Computed values

At the DFT (r2SCAN) level, tetragonal LaNiRhGaP (P4/nmm) shows an absorption of a small sphere in water (400 to 700 nm) of 18 μm²/μm³ and an absorption of a small sphere in water (700 to 1350 nm) of 5.9 μm²/μm³.
According to DFT (r2SCAN), Li2CaZrF8 (I-4) has a hole mass (in the ab plane) of 21 m_e and a hole mass (along c) of 4.9 m_e.
According to DFT (r2SCAN), monoclinic FePS (P21/c) has a gap slope with pressure of 9.3 meV/GPa, a computed gap slope with log volume of -1.57 eV, a computed least direct gap slope with log volume of -2.37 eV and a hydrostatic bulk modulus of 169 GPa.
At the DFT (r2SCAN) level, monoclinic Zr4NiSi4 (C2/m) shows an interband ε2 (0.5 eV) of 40, an interband ε2 (0.75 eV) of 36, an interband ε2 (1 eV) of 30, an interband ε2 (1.25 eV) of 27, an interband ε2 (1.5 eV) of 25 and an interband ε2 (2 eV) of 19.
At the r2SCAN shifted to the HSE06 gap level, monoclinic Cu2VO3(AsO4) (Cm) shows a refractive index at long wavelengths of 1.99, an electronic permittivity of 3.96, a refractive index at 589 nm of 2.05, a birefringence at long wavelengths of 0.232, a birefringence at 589 nm of 0.259 and a Abbe number of 20.
According to GW (G₀W₀@r2SCAN), monoclinic CaV2O6 (C2/m) has a computed least direct gap of 4.54 eV, a quasiparticle weight at valence top of 0.72 and a quasiparticle weight at conduction bottom of 0.73.
According to DFT (r2SCAN), La4RuPd (C2/c) has an electrons per atom (filled shells, Pd 4d) of 9.2 and a band centre from the Fermi level (filled shells, Pd 4d) of -3.69 eV.
At the DFT (r2SCAN) level, monoclinic Sc2FeSi2 (C2/m) shows a largest spin moment within a sphere of 1.90 μB.
According to DFT (r2SCAN), tetragonal La2Ni3AuGa4 (P-4m2) has a width of hyperbolic range of 0.00 eV and a mean interband ε2 from 800 to 2500 nm of 36.
At the DFT (r2SCAN) level, hexagonal Gd(BF4)3 (P63/m) shows a nearest neighbours (B–F) of 1.33 Å and a nearest neighbours (Gd–F) of 2.34 Å.
At the r2SCAN+rVV10 level, Ba2Cu2UTe5 (C2/m) shows a nearest neighbours (Cu–Te) of 2.59 Å, a nearest neighbours (U–Te) of 3.04 Å and a nearest neighbours (Ba–Te) of 3.38 Å.
According to DFT (r2SCAN), tetragonal ScNiBN (P4/nmm) has a nearest neighbours (B–N) of 1.44 Å, a nearest neighbours (Ni–B) of 2.06 Å and a nearest neighbours (Sc–N) of 2.14 Å.
At the r2SCAN+rVV10 level, Ce2GeCl2 (P-3m1) shows a mean electron mass of 0.49 m_e.
According to DFT (r2SCAN), monoclinic CaCoP (C2/m) has an electrons per atom (filled shells, Co 3d) of 8.1, a band centre from the Fermi level (filled shells, Co 3d) of -1.81 eV, an electrons per atom (filled shells, P 3p) of 4.2 and a band centre from the Fermi level (filled shells, P 3p) of -3.95 eV.
According to DFT (r2SCAN), hexagonal VCrRh6 (P-6m2) has a plasma frequency of 4.42 eV, a rms Fermi velocity of 3.60 ×10⁵ m/s, a resistivity times mean free path of 9.56 ×10⁻¹⁶ Ω m², a lowest plasma frequency of 3.81 eV, a highest plasma frequency of 4.70 eV and a resistivity times mean free path along best axis of 8.66 ×10⁻¹⁶ Ω m².
According to DFT (r2SCAN), orthorhombic ScTiAg (Cmcm) has an absorption of a small sphere in water (400 to 700 nm) of 18 μm²/μm³ and an absorption of a small sphere in water (700 to 1350 nm) of 5.1 μm²/μm³.